DFT results

When Nb3VO10 (Pm) is calculated with HSE06+D3, the energy of mixing from V2O5 and Nb2O5 in the P21/m structure is 24.04 meV/atom.